Crystal  Symmetry  Method  Result
Zn2NbHf  P4/mmm  r²SCAN  quadrupole coupling size (Nb) 41.4 MHz; highest NQR line (Nb) 6.90 MHz; field gradient Vzz (Zn) -4.15 ×10²¹ V/m²; field gradient's asymmetry (Zn) 0.35; quadrupole coupling size (Zn) 12.2 MHz; highest NQR line (Zn) 3.59 MHz
AlSc2B6  P6/mmm  r²SCAN  volume 9 Å³ per atom
CoGe  C2/m  r²SCAN  quadrupole coupling size (Ge) 34.7 MHz; highest NQR line (Ge) 5.79 MHz
Y6RuO12  R-3  r²SCAN  mean Bader basin volume (Y) 12.4 Å³; mean Bader basin volume (Ru) 9.6 Å³; mean Bader basin volume (O) 14.2 Å³
OsSrK2O5  Immm  r²SCAN  hole mass (along b) 3.3 m_e; hole mass (along a) 3.6 m_e
SnI2O6F2  P2_1  r2SCAN+rVV10  mean Bader charge (Sn) 2.73 e; mean Bader charge (I) 2.81 e; mean Bader charge (O) -1.14 e; mean Bader charge (F) -0.76 e
Ga8Zn3  Pm-3m  r²SCAN  absorption of a small sphere in water (400 to 700 nm) 6.3 μm²/μm³; absorption of a small sphere in water (700 to 1350 nm) 1.5 μm²/μm³
Al4InRhSc  P4/mmm  r²SCAN  interband ε2 (3 eV) 15; interband ε2 (5 eV) 9.9
Cu3Lu2CsSe5  Cmcm  r2SCAN shifted to the HSE06 gap  refractive index at 589 nm (along a) 2.94; refractive index at 589 nm (along b) 2.95; refractive index at 589 nm (along c) 3.12
BiIn2Sb  I-42d  r2SCAN+rVV10  nearest neighbours (In–Sb) 2.83 Å; nearest neighbours (In–Bi) 2.90 Å
GaFe5  Cmmm  r²SCAN  resistivity times mean free path along worst axis 13.1 ×10⁻¹⁶ Ω m²; spin polarisation of current 73 %
PuCsH2Cl8  P-1  r2SCAN+rVV10  largest spin moment within a sphere 3.16 μB
Ga4Eu  I4/mmm  r²SCAN  electrons per atom (filled shells, Ga 4p) 2.1; band centre from the Fermi level (filled shells, Ga 4p) -3.73 eV
SnPtNi2  Fm-3m  r²SCAN  formation energy -0.2 eV per atom
AlAgTi2  P4/mmm  r²SCAN  resistivity times mean free path along worst axis 16.4 ×10⁻¹⁶ Ω m²; spin polarisation of current -10 %
PtY6Se2S3  C2/m  HSE06  calculated band gap with spin-orbit coupling 0.00 eV